Task: estimate the r²SCAN result for an H atom (of a hydroxyl; nearest O at 0.970 and 2.21 Å; its O has Zn at 2.01 Å (which has 4 O), Zn at 2.26 Å (5 O), In at 2.32 Å (6 O)) at interstitial H (charge -1; as a hydroxyl; nearest metals Zn at 2.3 Å, Zn at 2.5 Å, Zn at 2.7 Å, In at 2.7 Å and In at 2.8 Å) in a-In–Ga–Zn–O with cation ratio In:Ga:Zn = 4:2:3 (remark: such values missed their lab check, which had only other elements; a learned potential made the glass; it may ionize in a larger cell; metals trap two of the electrons, and in HSE06 such forms are almost never as stable as charge +1).
Answer: ²H C_Q 0.290 MHz and EFG tensor asymmetry 0.08